Calculated properties

Within PBEsol, Re on C's site in 4H-SiC (space group P63mc) (4H polytype, quasi-cubic (k) C site, charge +1, 2 unpaired electrons, Re relaxed off the site) (remark: from a small supercell, whose images affect the defect strongly) is found to have a length of each of the 3 shortest Re–Si contacts, counting neighbors of Re and of its unrelaxed position of 2.22 Å, a spring constant for stretching between rhenium and each of the 3 closest silicon atoms adjacent to it or to its initial position of 19.6 eV/Å², a minimum rhenium–carbon separation within the combined coordination environment of Re and its starting site of 2.31 Å, a stretching constant k(Re–C) for the nearest C among atoms neighboring Re or its starting site of 5.4 eV/Å², a distance r(Re–C) for the 2nd to 3rd nearest of the C atoms adjacent to Re or to its site before relaxation of 2.36 Å and a longitudinal force constant between Re and each of the 2nd to 3rd nearest C atoms neighboring it or its starting site of 3.4 eV/Å².
5-ML MoSe₂ with AbA/BcB/AbA/CaC/AbA interlayer registry (sites lettered from the bottom, anions in capitals) was studied in r2SCAN+rVV10, where its perpendicular separation of neighbouring atomic planes across the gap between layers 1 and 2 from the bottom equals 3.251 Å, its perpendicular separation of neighbouring atomic planes across the gap between layers 2 and 3 from the bottom equals 3.244 Å, its perpendicular separation of neighbouring atomic planes across the gap between layers 3 and 4 from the bottom equals 3.245 Å and its perpendicular separation of neighbouring atomic planes across the gap between layers 4 and 5 from the bottom equals 3.251 Å.
Within G0W0@ωB97X-D3(BJ)//ωB97X-D3(BJ), gaseous SiF3(acac) (name: (acetylacetonato)trifluorosilane) is found to have a BE of occupied level 7 (levels counted from the highest, degeneracies grouped) of 14.5 eV, a BE of occupied level 8 (levels counted from the highest, degeneracies grouped) of 14.7 eV, a BE of occupied level 9 (levels counted from the highest, degeneracies grouped) of 15.0 eV, a BE of occupied level 10 (levels counted from the highest, degeneracies grouped) of 15.5 eV, a BE of occupied level 11 (levels counted from the highest, degeneracies grouped) of 15.5 eV and a BE of occupied level 12 (levels counted from the highest, degeneracies grouped) of 15.5 eV.
Within harmonic transition-state theory on RPBE//rev-vdW-DF2, the surface reaction CCHCHCCHC_ads → CCHCHC_ads + CHC_ads at the Al/Ru-terminated (110) surface of RuAl is found to have a decadic logarithm of the forward rate coefficient in s⁻¹ at 200 °C of 2.7, a decadic logarithm of the forward rate coefficient in s⁻¹ at 300 °C of 4.6, a decadic logarithm of the forward rate coefficient in s⁻¹ at 400 °C of 5.9 and a log10 of the reverse reaction rate per site in s⁻¹ at unit coverages and 300 °C of 2.8.
an N vacancy near the interface of a SiO₂ layer on the polar faces of Al₀.₂₅Ga₀.₇₅N (5.9 Å into the Al0.25Ga0.75N from interface 2, the N face, (000-1), of Al0.25Ga0.75N against SiO2, total charge +1, reaction: the N vacancy + H2 → 2 H on its cations) was studied in r²SCAN (remark: one path at one site in one model; the H2 is bound to the site; the start was held apart, and is no minimum; not checked against measurements), where its reaction energy equals -2.18 eV.
The aluminum–vacancy pair (V_{Ag}–Al_{Ag}) in Ag (in the lowest form on its migration path) was studied in PBEsol (remark: a rival form or path lies close; this method missed its lab check), where its relaxation volume equals -7.4 Å3.
a free-standing (001) film of 6 cation layers cut from polar orthorhombic (Pca21) ZrO2 (polar axis c, 1×2 cell, with 2 × (OH⁻ added on the positive face and H⁺ added on the negative face), doped with 1 La for Zr and 1 F for O per 53 Å² cell, dopants in the outermost cation layer at the polarization's positive face) was studied in PBEsol on r2SCAN+rVV10 geometries (remark: not checked against measurements; sensitive to the arrangement of H), where its doping-induced change in the vacuum level difference (positive polar surface minus negative polar surface) equals 0.12 eV.
Within LAK on r2SCAN+rVV10 geometries, HfS₂, P-3m1 phase, with 11.1% of Hf replaced by Re (1.7 × 10^21 cm^-3) (bulk layered crystal, periodic array of neutral dopants, at the undoped r2SCAN+rVV10 lattice, no spin-orbit coupling) (remark: not checked against measurements) is found to have a mean energy of the lowest Re d resonance in the minority spin channel of the conduction band relative to the VBM of 1.86 eV, a lower band edge of the lowest minority-channel Re d resonance in the conduction band with respect to the VBM of 1.49 eV, a top of the lowest rhenium d level, minority spin, in the conduction band, above the valence band edge of 2.42 eV, an electron filling of the lowest spin-minority Re d-derived level in the conduction band of 0.0 % and a percentage of the lowest minority-spin Re d level in the conduction band residing on Re of 46 %.